When wurtzite MgO with 1 Zn for Mg in 16 formula units (stress-free) is calculated with r²SCAN+rVV10 (remark: not checked against measurements; the wurtzite cell's phonons weren't tested), the ΔE relative to the rocksalt (B1) structure is 144.0 meV per formula unit.